According to GGA-PBEsol, Nb2B in P-3m1 has a density of states N(E) averaged over approximately E_F ± 0.2 eV of 0.666 states/eV per atom, an elastic tensor component C11 of 356.8 GPa, an elastic tensor component C12 of 133.5 GPa, an elastic tensor component C13 of 106.2 GPa, an elastic tensor component C33 of 330.2 GPa and an elastic tensor component C44 of 16.90 GPa.
According to r²SCAN, Al2CuRu3 in P-3m1 has a density of states N(E) averaged over approximately E_F ± 0.2 eV of 1.026 states/eV per atom, an orientationally averaged unscreened plasma frequency of 4.694 eV, a Drude ħω_p (ab-plane component) of 4.966 eV, a Drude plasma frequency for light polarized along c of 4.098 eV, an orientation-averaged ρλ product of 7.914 10⁻¹⁶ Ω m² and a basal-plane resistivity scaling figure of merit (ρ_0λ) of 7.276 10⁻¹⁶ Ω m².
At the DFT-LDA level, N2VW in P-6m2 (lattice fixed to that of TaVN2) shows a density of states N(E) averaged over approximately E_F ± 0.2 eV of 0.478 states/eV per atom and a ⟨v_F⟩ of 4.417 10⁵ m/s.
At the GGA-PBEsol level, NiAs-type nickel(II) telluride shows a density of states N(E) averaged over approximately E_F ± 0.2 eV of 0.548 states/eV per atom, a G_H of 38.19 GPa, a Young's modulus E in the Hill approximation of 103.5 GPa, an elastic tensor component C11 of 180.6 GPa, an elastic tensor component C12 of 101.4 GPa and an elastic tensor component C13 of 82.27 GPa.
At the rev-vdW-DF2 level, Hf2N3V in P-3m1 (remark: doubtful) shows a density of states N(E) averaged over approximately E_F ± 0.2 eV of 0.470 states/eV per atom.
According to r²SCAN, Nb2Ta in I4/mmm (lattice fixed to that of TaMo2) has a density of states N(E) averaged over approximately E_F ± 0.2 eV of 1.160 states/eV per atom, a ⟨v_F⟩ of 5.538 10⁵ m/s, a G_H of 56.12 GPa, a Young's modulus E in the Hill approximation of 157.0 GPa, an elastic tensor component C11 of 369.1 GPa and an elastic tensor component C12 of 205.8 GPa.
At the r²SCAN level, InLa in Pm-3m (lattice fixed to that of YIn) shows a density of states N(E) averaged over approximately E_F ± 0.2 eV of 0.535 states/eV per atom and a ⟨v_F⟩ of 3.364 10⁵ m/s.
According to DFT-LDA, MoPt2-type Pt2V in Immm has a density of states N(E) averaged over approximately E_F ± 0.2 eV of 0.668 states/eV per atom and a ⟨v_F⟩ of 4.749 10⁵ m/s.
In experiments on Sn (I41/amd), the C11 is 73.5 GPa (tetragonal, single crystal, 298 K, adiabatic), the C12 is 59.8 GPa (tetragonal, single crystal, 298 K), the C13 is 44 GPa (single crystal, ultrasonic) and the C33 is 87 GPa (tetragonal, single crystal, 298 K, adiabatic). At the GGA-PBEsol level, beta-tin shows a density of states N(E) averaged over approximately E_F ± 0.2 eV of 0.468 states/eV per atom, a ⟨v_F⟩ of 12.92 10⁵ m/s, an elastic tensor component C11 of 64.25 GPa, an elastic tensor component C12 of 70.46 GPa, an elastic tensor component C13 of 35.06 GPa and an elastic tensor component C33 of 95.94 GPa.
According to r²SCAN, hcp scandium in P63/mmc (at 6 GPa) has a density of states N(E) averaged over approximately E_F ± 0.2 eV of 1.626 states/eV per atom and a ⟨v_F⟩ of 2.853 10⁵ m/s.
According to revPBE, N4TaTi2Zr in P4mm has a density of states N(E) averaged over approximately E_F ± 0.2 eV of 0.419 states/eV per atom.
At the r²SCAN level, AlB2-type yttrium diboride in P6/mmm (+2% [11-20] uniaxial strain, lateral dimensions fixed) shows a density of states N(E) averaged over approximately E_F ± 0.2 eV of 0.283 states/eV per atom, a ⟨v_F⟩ of 6.499 10⁵ m/s, an orientationally averaged unscreened plasma frequency of 5.104 eV, an orientation-averaged ρλ product of 12.65 10⁻¹⁶ Ω m², an elastic strain energy of 5.406 meV per atom and a uniaxial tensile stress (negative in compression) of 6.916 GPa.
According to GGA-PBEsol, β′-AgCd (at 6 GPa) has a density of states N(E) averaged over approximately E_F ± 0.2 eV of 0.240 states/eV per atom, a ⟨v_F⟩ of 14.81 10⁵ m/s, an orientationally averaged unscreened plasma frequency of 9.437 eV and an orientation-averaged ρλ product of 8.623 10⁻¹⁶ Ω m².
According to revPBE+D3(BJ), LaAlGe in I41md (+3.6% biaxial strain in the (001) plane, other dimensions held) has a density of states N(E) averaged over approximately E_F ± 0.2 eV of 0.270 states/eV per atom, an elastic strain energy of 28.53 meV per atom and an average of the two in-plane principal stresses (tension taken as positive) of 4.980 GPa.
According to GGA-PBE, B11 CuTi ((110) biaxial strain, ε_∥ = -3.6%, ε_⊥ = 0) has a density of states N(E) averaged over approximately E_F ± 0.2 eV of 0.570 states/eV per atom, a ⟨v_F⟩ of 3.994 10⁵ m/s, an elastic strain energy of 43.85 meV per atom and an average of the two in-plane principal stresses (tension taken as positive) of -13.87 GPa.
At the DFT-LDA level, IrRu in R-3m shows a density of states N(E) averaged over approximately E_F ± 0.2 eV of 0.870 states/eV per atom and a ⟨v_F⟩ of 7.214 10⁵ m/s.
According to DFT-LDA, antiperovskite CSc3Sn has a density of states N(E) averaged over approximately E_F ± 0.2 eV of 0.475 states/eV per atom.
At the PBEsol+D3(BJ) level, hcp cadmium (at 3 GPa) shows a density of states N(E) averaged over approximately E_F ± 0.2 eV of 0.211 states/eV per atom and a ⟨v_F⟩ of 14.05 10⁵ m/s.
According to RPBE, rock salt scandium monosulfide in Fm-3m has a density of states N(E) averaged over approximately E_F ± 0.2 eV of 0.570 states/eV per atom, a ⟨v_F⟩ of 6.865 10⁵ m/s, an orientationally averaged unscreened plasma frequency of 6.349 eV and an orientation-averaged ρλ product of 8.900 10⁻¹⁶ Ω m².
According to GGA-PBEsol, Pt2CuAl in I-4m2 has a density of states N(E) averaged over approximately E_F ± 0.2 eV of 0.375 states/eV per atom, a G_H of 44.77 GPa, a Young's modulus E in the Hill approximation of 125.5 GPa, an elastic tensor component C11 of 247.8 GPa, an elastic tensor component C12 of 207.4 GPa and an elastic tensor component C13 of 181.7 GPa.
At the DFT-LDA level, In2LiPd in Fm-3m shows a density of states N(E) averaged over approximately E_F ± 0.2 eV of 0.247 states/eV per atom and a ⟨v_F⟩ of 10.76 10⁵ m/s.
At the revPBE level, ordered Nb0.5Ta0.5C in P4/nmm (lattice fixed to that of HfTaC2) shows a density of states N(E) averaged over approximately E_F ± 0.2 eV of 0.363 states/eV per atom.
According to DFT-LDA, Ga3Ni2 in P-3m1 has a density of states N(E) averaged over approximately E_F ± 0.2 eV of 0.270 states/eV per atom.
At the r²SCAN level, SnAs in I4mm shows a density of states N(E) averaged over approximately E_F ± 0.2 eV of 0.248 states/eV per atom, a ⟨v_F⟩ of 14.00 10⁵ m/s, an orientationally averaged unscreened plasma frequency of 7.174 eV, a Drude ħω_p (ab-plane component) of 8.604 eV, a Drude plasma frequency for light polarized along c of 2.519 eV and an orientation-averaged ρλ product of 13.47 10⁻¹⁶ Ω m².
At the PW91+SOC level, AgMo in Pmma (lattice fixed to that of MoIr) shows a density of states N(E) averaged over approximately E_F ± 0.2 eV of 0.680 states/eV per atom and a ⟨v_F⟩ of 4.622 10⁵ m/s.
According to revPBE, Al2Ti in Fm-3m has a density of states N(E) averaged over approximately E_F ± 0.2 eV of 0.636 states/eV per atom and a ⟨v_F⟩ of 4.168 10⁵ m/s.
According to GGA-PBE, B1 cadmium oxide (at 8 GPa) (remark: doubtful) has a density of states N(E) averaged over approximately E_F ± 0.2 eV of 0.037 states/eV per atom.
According to GGA-PBE, HfPtRuSi2 in I-4m2 has a density of states N(E) averaged over approximately E_F ± 0.2 eV of 0.360 states/eV per atom.
At the r²SCAN level, AuLi2Sn in F-43m shows a density of states N(E) averaged over approximately E_F ± 0.2 eV of 0.246 states/eV per atom and a ⟨v_F⟩ of 10.85 10⁵ m/s.
According to MS2, A15 V3Ge in Pm-3n has a density of states N(E) averaged over approximately E_F ± 0.2 eV of 1.321 states/eV per atom.
At the DFT-LDA level, Ge2SiC in P-4m2 (+3% biaxial strain in the (001) plane) shows a density of states N(E) averaged over approximately E_F ± 0.2 eV of 0.060 states/eV per atom.
According to GGA-PBE, TiW7 in Pm-3 (remark: doubtful) has a density of states N(E) averaged over approximately E_F ± 0.2 eV of 0.758 states/eV per atom.